Q: What does r²SCAN give for a (10-10)-oriented Al3RuSc2 surface in P63/mmc (t_film = 13.7 Å)?
A: The workfunction is 3.54 eV.

Q: What does HSE give for a slab cut parallel to the (11-20) plane of ZnCuPt2Sc4 (approximately 9 Å thick, {110} in cubic notation, with nickel replacing the outermost copper)?
A: The workfunction is 3.63 eV.

Task: estimate the r²SCAN+SOC result for a (010)-oriented VNb2Ta3C6 surface in C2/m (t_film = 14.0 Å).
Answer: workfunction 3.79 eV

Q: What does r²SCAN+D3(BJ)+SOC give for the (100) surface of TaIrZn2 in I-4m2 (4.2 Å film)?
A: The workfunction is 4.16 eV.

Task: estimate the r²SCAN+SOC result for the (11-20) surface of Ba2PtSi in R3m (8.6 Å film).
Answer: workfunction 2.29 eV

Q: What does GGA-PBEsol give for a (100)-oriented Al2Au2Dy surface in P4/nmm (t_film = 4.3 Å)?
A: The workfunction is 3.94 eV.

Task: estimate the DFT-LDA result for a (010)-oriented Mo2TiZrC4 surface in C2/m (t_film = 4.6 Å).
Answer: workfunction 4.31 eV

Q: What does r²SCAN give for a (001)-oriented theta-Ga2Cu surface (t_film = 5.8 Å)?
A: The workfunction is 4.54 eV.

Task: estimate the HSE12s result for a (010)-oriented Ir2Ba2BGe2 surface in C2/m (t_film = 10.7 Å).
Answer: workfunction 3.47 eV

Task: estimate the HSEsol result for a (10-10)-oriented In3NiPd surface in P-3m1 (t_film = 15.4 Å).
Answer: workfunction 4.49 eV

Task: estimate the HSE result for a (11-20)-oriented GaZnSr surface in P63/mmc (t_film = 4.5 Å) (remark: doubtful).
Answer: workfunction 3.06 eV

Q: What does DFT-LDA give for a slab cut parallel to the (100) plane of AlAgZr (slab thickness of about 11 Å)?
A: The workfunction is 4.08 eV.

Task: estimate the GGA-PBEsol result for a (11-20)-oriented MoVTaC2 surface in R3m (t_film = 7.6 Å).
Answer: workfunction 4.01 eV

Task: estimate the r²SCAN result for a (100)-oriented Ni5Pt4 surface in I4/mmm (t_film = 15.6 Å).
Answer: workfunction 4.77 eV

Task: estimate the r²SCAN+D3(BJ) result for the (010) surface of Pd5Se in C2/m (6.5 Å film).
Answer: workfunction 5.02 eV

Task: estimate the mBEEF result for a slab cut parallel to the (110) plane of Ga2IrSc (film thickness ~8 Å, plane indexed on the ordered lattice, Y replacing the outermost Sc atoms).
Answer: workfunction 3.13 eV

Q: What does AM05 give for a (100)-oriented In2Pd7Ba3 surface in C2/m (t_film = 4.7 Å)?
A: The workfunction is 2.53 eV.

Q: What does GGA-PBEsol give for a slab cut parallel to the (10-10) plane of Zr3C2N (approximately 8 Å thick, {211} in cubic notation, with boron replacing the outermost carbon)?
A: The workfunction is 3.96 eV.

Q: What does GGA-PBEsol give for a (101)-oriented RuNb8 surface in I4/mmm (t_film = 12.3 Å)?
A: The workfunction is 3.73 eV.

Q: What does HSE give for the (11-20) surface of Ag4Al3 in R3m (7.3 Å film)?
A: The workfunction is 4.24 eV.

Task: estimate the r²SCAN result for a (001)-oriented MoZrGe surface in Pnma (t_film = 12.4 Å).
Answer: workfunction 4.17 eV

Q: What does HSEsol give for a (10-11)-oriented Sn3Ni2 surface in R-3c (t_film = 10.5 Å)?
A: The workfunction is 4.28 eV.

Q: What does GGA-PBEsol give for a (110)-oriented CuMoTiHf surface in P4mm (t_film = 6.9 Å)?
A: The workfunction is 4.40 eV.

Task: estimate the HSE result for a (11-20)-oriented GaAuZr surface in P-6m2 (t_film = 6.5 Å).
Answer: workfunction 4.49 eV

Task: estimate the HSE result for the (010) surface of Fe9Ge in C2/m (6.0 Å film).
Answer: workfunction 4.48 eV

Q: What does r²SCAN give for B substituting for S in a sheet of CoTeS (1 of 12 replaced) (remark: doubtful)?
A: The workfunction is 4.56 eV.

Task: estimate the GGA-PBEsol result for a (010)-oriented CdAuCs2O surface in P21/m (t_film = 7.3 Å).
Answer: workfunction 2.53 eV

Task: estimate the HSE result for a (110)-oriented Ru2GeSn surface in P4/mmm (t_film = 6.5 Å).
Answer: workfunction 4.67 eV

Q: What does HISS give for a (101)-oriented NiTiGe2 surface in P4/nmm (t_film = 10.1 Å)?
A: The workfunction is 4.78 eV.

Task: estimate the HISS result for a (101)-oriented Ni2PdCo3 surface in P4/mmm (t_film = 7.3 Å).
Answer: workfunction 4.28 eV

Q: What does r²SCAN give for a (001)-oriented Ni4CaSb2 surface in P42/mnm (t_film = 9.8 Å)?
A: The workfunction is 4.11 eV.

Task: estimate the r²SCAN result for a (100)-oriented CoRh2Fe surface in I-4m2 (t_film = 7.3 Å) (remark: doubtful).
Answer: workfunction 4.54 eV